* rhombohedral BGaSb$_2$ (#160), Se substituting for Sb ($\mathrm{Se_{Sb}}$) (next to 3 B and 1 Ga), 1 in every 14 substituted: PBEsol DOS within ~0.4 eV of E$_F$ 0.160 states/eV per atom
* BaCd11 (I41/amd): r²SCAN (remark: doubtful: the average over energy may be far from the value at the Fermi level itself, and can even change the other way) DOS within ~0.4 eV of E$_F$ 0.260 states/eV per atom
* monoclinic S$_4$TiW (#8): rev-vdW-DF2 DOS within ~0.4 eV of E$_F$ 0.299 states/eV per atom
* Fe5Co4Pt (P4/mmm): PBEsol DOS within ~0.4 eV of E$_F$ 0.824 states/eV per atom, spin polarization P close to the Fermi level -53.29 %, maximum atom-resolved spin moment 2.789 μB
* trigonal GeSi$_2$Sn (#156), Mg substituting for Sn ($\mathrm{Mg_{Sn}}$), x_Mg = 11.1%: PBEsol DOS within ~0.4 eV of E$_F$ 0.132 states/eV per atom
* tetragonal SrFe$_2$As$_2$ (Sr-122) (#139): r²SCAN (remark: doubtful) DOS within ~0.4 eV of E$_F$ 0.678 states/eV per atom
* rhombohedral MgNi$_4$S$_6$ (#148): LDA DOS within ~0.4 eV of E$_F$ 0.586 states/eV per atom
* tetragonal GeMoSi (#107), Pb substituting for Ge ($\mathrm{Pb_{Ge}}$), 1 in every 9 substituted: r²SCAN DOS within ~0.4 eV of E$_F$ 0.159 states/eV per atom
* trigonal Ga$_2$H$_2$Sr (#164), neutral interstitial H ($\mathrm{H_{i}}$), 30 atoms per supercell: PBE+D4 DOS within ~0.4 eV of E$_F$ 0.104 states/eV per atom
* hexagonal MoSe$_4$Ti (#187): LDA (remark: doubtful: the average over energy may be far from the value at the Fermi level itself, and can even change the other way) DOS within ~0.4 eV of E$_F$ 0.290 states/eV per atom
* TiTaWN3 (P3m1), neutral Ti vacancy, 24-atom cell: r²SCAN (remark: doubtful: the average over energy may be far from the value at the Fermi level itself, and can even change the other way) DOS within ~0.4 eV of E$_F$ 0.319 states/eV per atom
* trigonal N$_2$NbTa (#156): r²SCAN DOS within ~0.4 eV of E$_F$ 0.166 states/eV per atom
* orthorhombic GeNV$_3$ (#63), O substituting for N ($\mathrm{O_{N}}$), 1 in every 6 substituted: r²SCAN DOS within ~0.4 eV of E$_F$ 0.708 states/eV per atom
* CuNi3Al4 (Im-3m): r²SCAN DOS within ~0.4 eV of E$_F$ 0.322 states/eV per atom
* TaS$_2$ (tantalum(IV) sulfide), neutral S on the Ta site ($\mathrm{S_{Ta}}$) in a sheet, 36 atoms per supercell: PBEsol DOS within ~0.4 eV of E$_F$ 0.493 states/eV per atom
* Ta2Nb3N5 (P-6m2), O substituting for N (site 3 of 3), 20% O: PBEsol DOS within ~0.4 eV of E$_F$ 0.281 states/eV per atom
* orthorhombic MoP$_4$Ta$_2$W (#38), neutral Ta monovacancy ($\mathrm{V_{Ta}}$) (site 2 of 2), 24 atoms per supercell: r²SCAN DOS within ~0.4 eV of E$_F$ 0.346 states/eV per atom
* tetragonal Co$_3$Fe$_2$Ni$_3$ (#99): PBEsol DOS within ~0.4 eV of E$_F$ 0.927 states/eV per atom, spin polarization P close to the Fermi level -43.40 %, maximum atom-resolved spin moment 2.689 μB
* VNbC2 (R-3m), neutral V-on-Nb antisite, 28-atom cell: PBEsol DOS within ~0.4 eV of E$_F$ 0.485 states/eV per atom
* orthorhombic Al$_7$Ga (#65): PBE DOS within ~0.4 eV of E$_F$ 0.383 states/eV per atom
* tetragonal zirconium trialuminide, Zn substituting for Al ($\mathrm{Zn_{Al}}$) (site 2 of 3), x_Zn = 8.33%: LDA DOS within ~0.4 eV of E$_F$ 0.279 states/eV per atom
* orthorhombic SiSn (#51), Sb substituting for Sn ($\mathrm{Sb_{Sn}}$), 1 in every 16 substituted: PBE DOS within ~0.4 eV of E$_F$ 0.166 states/eV per atom
* trigonal C$_3$NbTaV (#156): MS2 DOS within ~0.4 eV of E$_F$ 0.388 states/eV per atom
* triclinic NbO$_8$Ta$_2$W (#2): r²SCAN DOS within ~0.4 eV of E$_F$ 0.399 states/eV per atom
* cubic Pt$_2$Th (#227): PBEsol DOS within ~0.4 eV of E$_F$ 0.749 states/eV per atom
* CoNi3Si4 (R3), Al substituting for Si (next to 1 Co, 6 Ni and 6 Si), 25% Al: r²SCAN (remark: doubtful: the average over energy may be far from the value at the Fermi level itself, and can even change the other way) DOS within ~0.4 eV of E$_F$ 0.307 states/eV per atom
* In2PSb (R3m), neutral Sb-on-P antisite, 28-atom cell: PBEsol DOS within ~0.4 eV of E$_F$ 0.052 states/eV per atom
* cubic P$_4$Si$_3$ (#220), neutral P on the Si site ($\mathrm{P_{Si}}$), 28 atoms per supercell: PBE+D3 DOS within ~0.4 eV of E$_F$ 0.227 states/eV per atom
* Ta2W3Ge2Si8 (Fmm2): r²SCAN+rVV10 DOS within ~0.4 eV of E$_F$ 0.236 states/eV per atom
* quaternary Heusler VFeCoAl (F-43m), neutral Co-on-Fe antisite, 32-atom cell: PBEsol DOS within ~0.4 eV of E$_F$ 0.861 states/eV per atom, spin polarization P close to the Fermi level 42.08 %, total spin magnetic moment of the cell 8.488 μB, maximum atom-resolved spin moment 0.866 μB
* triclinic RhSb$_2$Se$_8$ (#2): PBE DOS within ~0.4 eV of E$_F$ 0.354 states/eV per atom, polycrystalline shear modulus in the Voigt-Reuss-Hill approximation 16.39 GPa, aggregate Young's modulus Y (VRH) 43.23 GPa, maximum zone-centre phonon frequency ω$_{max}$ of the modelled cell 229.5 cm^-1, VRH Poisson's ratio 0.319, polycrystalline P-wave velocity 3.263 km/s
* RuCu2Al3 (Pmma): PBEsol DOS within ~0.4 eV of E$_F$ 0.310 states/eV per atom